Simulation summary

Calculations on Co<sub>2</sub>FeIr<sub>2</sub> in P6<sub>3</sub>/mmc with r2SCAN meta-GGA yield a largest local moment of 2.96 μB, a μ_0M_s of 0.22 T, an absolute DOS spin polarization at E<sub>F</sub> of 26 % and a magnetic energy difference ΔE = E<sub>other</sub> − E<sub>FM</sub> (lowest-energy other order) of -67 meV per magnetic atom.
With HSE06 hybrid DFT, we obtain for BH<sub>6</sub>LiN<sub>2</sub> in C2 a calculated E<sub>g</sub> of 5.19 eV.
With a learned potential, which relaxed it where DFT didn't, we obtain for Ba<sub>4</sub>CrSe<sub>5</sub> in Pmmn a volume after relaxation with a machine-learning potential only of 32.25 A^3/atom, a formation energy E<sub>f</sub> from a purely MLIP-based relaxation of -2.005 eV per atom and a distance to the convex hull for the structure optimised solely with a machine-learnt potential of 32 meV per atom.
With r2SCAN meta-GGA, we obtain for Li4ScOsO6 in C2/m a ΔE<sub>f</sub> of -2.29 eV per atom.
With r2SCAN+U, we obtain for vanadium(II) fluoride in Pbcn a net spin moment of 0.00 μB per atom.
With a learned potential, on a structure that the potential relaxed and DFT didn't, we obtain for Ho<sub>5</sub>Ni<sub>3</sub>Si in Pnma an equilibrium volume V<sub>0</sub> from ML force field relaxation only (no DFT relaxation) of 20.98 A^3/atom, a MLIP formation energy (MLIP-relaxed structure, no DFT relaxation) of -0.479 eV per atom and an energy relative to competing phases from a machine-learning potential, on a geometry optimized with the potential but not with DFT of 44 meV per atom.
With r2SCAN+rVV10, we obtain for AgCsF<sub>6</sub>Fe in P4<sub>1</sub> a largest altermagnetic band splitting of 0.14 eV, an average altermagnetic (AM) splitting of opposite-spin bands of 0.023 eV and an energy of the lowest non-altermagnetic order relative to the lowest altermagnetic order of 13.5 meV per magnetic atom.
Calculations on F<sub>4</sub>LiPm in I4<sub>1</sub>/a with HSE06 hybrid DFT (remark: 4f levels left out) yield a calculated E<sub>g</sub> of 10.21 eV.
Calculations on CoInSc<sub>2</sub> in P4/mmm with GGA-PBEsol yield a cell volume per atom of 18.2 A^3/atom.
With r2SCAN+rVV10, we obtain for Br<sub>4</sub>CdSV<sub>2</sub> in P-3m1 a ρ<sub>calc</sub> of 4.93 g cm⁻³ and a cohesive energy (E<sub>coh</sub>) of 3.69 eV per atom.
Calculations on AlHfNi in P-62m (NSP calculation) with GGA-PBE yield a ΔE<sub>f</sub> of -0.64 eV per atom.
With r2SCAN meta-GGA, we obtain for CaLa3Bi3Te in P4/mmm a ΔE<sub>f</sub> of -1.44 eV per atom.
With r2SCAN meta-GGA, we obtain for AlCrO<sub>3</sub> in R-3 a compression modulus of 245 GPa.
With r2SCAN+rVV10, we obtain for ordered Rb<sub>0.2</sub>Li<sub>0.8</sub>Br in Cc a net spin moment of 0.00 μB per atom.
With PBE0, we obtain for charge-disproportionated calcium ferrate(IV) a cell volume per atom of 10.6 A^3/atom.
Calculations on BaLuFe4O7 in P1 with r2SCAN+U yield a ρ<sub>calc</sub> of 6.07 g cm⁻³.